Simulation summary

According to PET-OMat-S (machine-learned potential), Si substituting for P in GaBP2 (P-4m2) (1 in 16) has a substitution energy of 1.02 eV.